First-principles data

- PdTe2 [P-3m1]: DFT (PBEsol) lattice constant a 4.039 Å, lattice constant c 5.074 Å, density 8.377 g/cm³, mean nearest-neighbor separation 2.697 Å, shortest Pd–neighbor distance in the first coordination shell 2.697 Å, first-shell Pd bond distance (max.) 2.697 Å [measured: a = 4.037, c = 5.126 Å (Cd(OH)2 type, 293 K, X-ray powder diffraction), density 8.3 g/cm³ (Cd(OH)2 (C6) type, single crystal, X-ray density)]
- Na2TaSbO6 [Fm-3m], at 12 GPa: DFT (PBEsol) lattice constant a 7.725 Å, density 6.408 g/cm³, mean nearest-neighbor separation 2.090 Å, Sb-site bond length averaged over the 6 nearest neighbours 1.929 Å
- NbTi3O8 [P2/m], +2% biaxial strain in the (010) plane: DFT (r2SCAN) lattice constant a 4.759 Å, unit-cell edge length b 2.936 Å, lattice constant c 9.523 Å, density 4.550 g/cm³, mean nearest-neighbor separation 1.978 Å, shortest O–neighbor distance in the first coordination shell 1.939 Å
- WSeTe [P-6m2], +3% biaxial strain in the (0001) plane: PBE+D3(BJ) lattice constant a 3.487 Å, lattice constant c 13.12 Å, density 9.387 g/cm³, mean nearest-neighbor separation 2.651 Å, shortest W–neighbor distance in the first coordination shell 2.581 Å, first-shell W bond distance (max.) 2.722 Å
- NiCu2Al [#65], -1.5% biaxial strain parallel to (010): DFT (PBE) lattice constant a 5.008 Å, unit-cell edge length b 7.290 Å, lattice constant c 2.675 Å, density 7.234 g/cm³, mean nearest-neighbor separation 2.504 Å, shortest Al–neighbor distance in the first coordination shell 2.504 Å
- BiSbTe3, 2D sheet: DFT (PBEsol) lattice constant a 4.290 Å, mean nearest-neighbor separation 3.039 Å, z_max − z_min of the atomic positions 7.432 Å, shortest Bi–neighbor distance in the first coordination shell 3.036 Å, first-shell Bi bond distance (max.) 3.224 Å
- rutile-type cobaltous fluoride: DFT (PBEsol) lattice constant a 4.608 Å, lattice constant c 3.187 Å, density 4.757 g/cm³, mean nearest-neighbor separation 1.977 Å, shortest Co–neighbor distance in the first coordination shell 1.977 Å, first-shell Co bond distance (max.) 2.045 Å [measured: a = 4.7, c = 3.18 Å (rutile), density 4.46 g/cm³ (tetragonal)]
- WMo2ReS8 [#25], under uniaxial strain of -1.5% in the [001] direction: PBE+D3(BJ) lattice constant a 3.147 Å, unit-cell edge length b 12.09 Å, lattice constant c 5.374 Å, density 6.644 g/cm³, mean nearest-neighbor separation 2.389 Å, shortest S–neighbor distance in the first coordination shell 2.366 Å
- ordered W0.5Mo0.5O3 [#4], +1.6% biaxial strain parallel to (001): DFT (PBEsol) lattice constant a 3.965 Å, unit-cell edge length b 7.562 Å, lattice constant c 7.353 Å, density 5.660 g/cm³, mean nearest-neighbor separation 1.783 Å, shortest O–neighbor distance in the first coordination shell 1.725 Å
- Sn2Ge2SeTe3 [#8], under uniaxial strain of -1% in the [001] direction: DFT (PBE) lattice constant a 14.47 Å, unit-cell edge length b 4.313 Å, lattice constant c 7.681 Å, density 5.967 g/cm³, mean nearest-neighbor separation 2.878 Å, shortest Ge–neighbor distance in the first coordination shell 2.870 Å
- MoReS4 [P-6m2], at 1 GPa: PBE+D3(BJ) lattice constant a 3.124 Å, lattice constant c 11.81 Å, density 6.825 g/cm³, mean nearest-neighbor separation 2.395 Å, shortest S–neighbor distance in the first coordination shell 2.395 Å, first-shell S bond distance (max.) 2.396 Å
- Ga4TeSeS2 [#156], -1.2% biaxial strain parallel to (0001): PBE+D3(BJ) lattice constant a 3.731 Å, lattice constant c 15.86 Å, density 4.774 g/cm³, mean nearest-neighbor separation 2.441 Å, shortest S–neighbor distance in the first coordination shell 2.389 Å, first-shell S bond distance (max.) 2.392 Å